Computed values

Calculations on SrCdH<sub>2</sub>O<sub>2</sub>F<sub>2</sub> (Pm) (on the lattice of CaCdH2O2F2) with DFT-PBEsol yield a static dielectric constant of 8.
Calculations on TlNbO3 (R3m) with DFT (r2SCAN) yield a direction-averaged optical dielectric constant of 6.048 and a n<sub>∞</sub> (orientational average) of 2.459.
With HSE12s, we obtain for PdNi2AgSn2 (Cmmm) a calculated E<sub>g</sub> of 0.0 eV.
Calculations on ZnAu<sub>2</sub>Al (P6<sub>3</sub>/mmc) (on the lattice of MgAu2Al) with hybrid DFT (HSE06) yield a calculated E<sub>g</sub> of 0.0 eV.
Calculations on fluorite-type SrCl2 (Fm-3m) with DFT (r2SCAN) yield a unit-cell parameter a of 6.997 Å, a crystallographic density D<sub>x</sub> of 3.073 g/cm³, a mean nearest-neighbour (NN) spacing of 3.030 Å and a mean Sr–neighbor distance (8 nearest neighbors) of 3.030 Å. In the lab, SrCl2 (Fm-3m) shows a = 6.974 Å (fluorite) and a density of 3.05 g/cm³ (288 to 298 K).
Calculations on CsNaO (P4/nmm) with DFT-PBEsol (remark: doubtful) yield a harmonic mean of the directional hole effective masses of 1.302 m_e.
With DFT (r2SCAN), we obtain for FeIn<sub>3</sub> (P4<sub>2</sub>/mnm) a softest optical mode frequency at q = 0 (negative if unstable) of 45.05 cm^-1.
Calculations on RbTlO<sub>2</sub> (R-3m) with DFT-PBEsol yield a softest optical mode frequency at q = 0 (negative if unstable) of 71.60 cm^-1, a direction-averaged lattice contribution to the thermal conductivity at 300 K of 4.007 W/m-K, a 300 K lattice thermal conductivity (LTC) transverse to the c axis of 4.573 W/m-K, a c-axis lattice thermal conductivity at 300 K of 2.876 W/m-K and a mean phonon thermal conductivity κ<sub>ph</sub> at 300 K, excluding phonon-isotope scattering of 4.027 W/m-K.
Calculations on Mg<sub>2</sub>Hg<sub>5</sub>S<sub>7</sub> (R3m) (+3% shear strain between [0001] and [1-100]) with DFT (r2SCAN) yield a ΔE vs. the undeformed cell of 0.993 meV atom⁻¹ and a σ<sub>shear</sub> of 0.427 GPa.
With hybrid DFT (HSE06), we obtain for RhPt (R-3m) (remark: doubtful: it includes the strain energy of another functional's geometry) an enthalpy of formation of 0.0 eV per atom.
With DFT-PBEsol, we obtain for Co<sub>3</sub>InC (Pm-3m) a DOS within ~0.4 eV of E<sub>F</sub> of 0.870 states/eV per atom and a frequency of the highest optical mode at Γ in the computed cell of 719.1 cm^-1.
Calculations on Sr<sub>2</sub>LuBiO<sub>6</sub> (C2/m) with DFT-PBEsol yield a volume of 14 Å³/atom.
With DFT-PBEsol, we obtain for TiAs (P-6m2) (remark: without LO-TO splitting) a highest optical phonon frequency at Γ of 282 cm^-1.
With DFT-PBEsol, we obtain for Pt2Si3Ge (Pm) a longitudinal wave speed c<sub>L</sub> in a polycrystal of 5.126 km/s, a v<sub>t</sub> (polycrystal) of 2.678 km/s and a Debye temperature from elastic constants of 352.9 K.
With DFT-PBEsol, we obtain for MgAg2Sn (P4/mmm) a DOS within ~0.2 eV of E<sub>F</sub> of 0.298 states/eV per atom, a modulus of rigidity (Hill average) of 24.36 GPa, a VRH Young's modulus of 66.36 GPa, a second-order elastic constant C<sub>11</sub> of 116.5 GPa, a second-order elastic constant C<sub>12</sub> of 55.18 GPa and a second-order elastic constant C<sub>13</sub> of 67.17 GPa.
With DFT (r2SCAN), we obtain for InAl<sub>2</sub>B<sub>2</sub>As<sub>5</sub> (R3m) (+1.12% shear strain between [11-20] and [0001]) a softest optical mode frequency at q = 0 (negative if unstable) of 40.28 cm^-1.
Calculations on PdZr<sub>2</sub> (I4/mcm) with PBEsol+DMFT yield a largest paramagnetic-state d-shell local moment at long times of 0.000 Bohr magnetons, a maximum short-time (τ = 0) d-shell moment of 0.813 Bohr magnetons and a m*/m<sub>band</sub> of 1.003.
Calculations on PtIr<sub>2</sub>Cu<sub>3</sub> (P-6m2) (+2.25% biaxial strain in the (0001) plane) with DFT-PBEsol yield a DOS within ~0.2 eV of E<sub>F</sub> of 1.226 states/eV per atom and a half-trace of the in-plane stress tensor (compression negative) of 9.893 GPa.
Calculations on Hf2MoIn (Cmmm) with LAK yield a DOS within ~0.4 eV of E<sub>F</sub> of 0.482 states/eV per atom.
With evGW0@r2SCAN, we obtain for CaInSCl (R3m) a calculated E<sub>g</sub> of 3.6 eV.
With DFT (r2SCAN), we obtain for ordered K<sub>0.5</sub>Na<sub>1.5</sub>HOCl (Pm) an enthalpy of formation of -1.7 eV per atom.
With PBEsol+SOC, we obtain for VCdI<sub>4</sub> (C2/m) a largest atomic spin magnetic moment of 2.590 Bohr magnetons and a largest orbital moment magnitude on any atom of 0.017 Bohr magnetons.
Calculations on Ge5SiN8 (F-43m) (+0.75% biaxial strain in the (111) plane) with HSE12s yield a calculated direct gap E<sub>g</sub>,dir of 3.327 eV.
Calculations on BaRhSi<sub>3</sub> (Fmm2) with BEEF-vdW yield a volume of 20 Å³/atom.